* gas-phase dissociation MoOCl(NEtMe) → MoOCl + NEtMe: ωB97M-V//ωB97X-D3(BJ) (remark: not checked against measurements; a ground state's spin is unsure) energy required to break the bond at T = 0 K 3.33 eV
* WSi2 (space group I4/mmm), vacancy-assisted tantalum migration, W-site substitutional–vacancy pair, vacancy also on the W site: RPBE on r²SCAN geometries (remark: not checked against measurements; a structure wasn't relaxed in its final electronic state; an upper bound; activation energies built on it missed their lab check) in-plane migration barrier, (001) plane 6.61 eV, upper-bound activation energy for migration in three dimensions 9.25 eV, highest saddle-point energy for solute jumps, relative to the most stable solute–vacancy pair 6.16 eV
* amorphous In-Ga-Zn oxide (In:Ga:Zn = 2:1:2), In atom (with a share of the trapped electrons; neighbours O at 2.13, 2.13, 2.27, 2.48 and 2.59 Å; nearest metal Zn at 2.86 Å; 4.5 Å from the defect) at interstitial H (charge -1; as a hydroxyl; nearest metals Zn at 2.4 Å, Ga at 2.5 Å, Ga at 2.6 Å, In at 2.8 Å and Ga at 2.8 Å): LAK ΔSCF on r²SCAN geometries (remark: not checked against measurements; a learned potential made the glass; the structure isn't a minimum in HSE06; it may ionize in a larger cell; metals trap two of the electrons, and in HSE06 such forms are almost never as stable as charge +1; includes a lasting rearrangement of the glass; without the cell's charged background, about 0.2 eV higher per unit of positive charge) In 3d core-level shift (CLS) from the mean In binding energy in the pristine film -0.52 eV
* monoclinic HfO2, substitutional silicon on the hafnium site, charge +1, spin 1/2, about C1 symmetry, nucleus: O with 3 Hf at 2.07 to 2.15 Å, 4.2 Å from the atom with the most spin: hybrid DFT (HSE06) isotropic hyperfine parameter a for ¹⁷O -4.15 MHz, anisotropic ¹⁷O hyperfine coupling constant b (A∥ = a + 2b) -2.11 MHz, ¹⁷O C_Q -1.11 MHz, asymmetry parameter of the electric-field-gradient (EFG) tensor 0.43, Voronoi spin population of the atom 0.011 electrons, local s-channel spin population (PAW-sphere projection) 0.001 electrons
* interstitial atom of Ti sitting inside the free-standing InSe monolayer: rev-vdW-DF2 (remark: the same atoms are lower as another defect; such values missed their lab check) ε(+1/0) − E_v 0.35 eV, donor ionization energy (+1/0) 1.11 eV, vacuum-referenced (+1/0) charge transition level -5.81 eV, acceptor ionization energy (0/−1) 1.69 eV, E_c − ε(0/−1) -0.22 eV, vacuum-referenced (0/-1) charge transition level -4.47 eV
* CoSi2 (space group Fm-3m), free-standing 1.74 nm thick (111) film, 17 atomic layers, both faces Si-terminated and cut 1.53 Å above the next Si layer, 300 K, current along [1-21]: DFT (r2SCAN) (remark: not checked against measurements) width-normalised Sharvin conductance G_Sh/W 16.0 G₀/nm, G_ballistic/A 0.715 ×10¹⁵ S/m², area-normalized ballistic conductance relative to bulk 0.881, conductivity relative to bulk at the same constant relaxation time 0.760
* oxidative addition reaction RhCl(PF3) + H2 → RhH2Cl(PF3) in the gas phase: PBE0-D3(BJ)//ωB97X-D3(BJ) (remark: the same calculation in ωB97M-V missed its lab check on transition metals' reaction enthalpies) ΔH_rxn at 298 K -123.4 kJ mol⁻¹
* process WOBr(g) + e⁻ → WO(g) + Br⁺(g) + 2e⁻: ωB97M-V//ωB97X-D3(BJ) (remark: not checked against measurements; a ground state's spin is unsure) thermodynamic threshold energy at 0 K 15.41 eV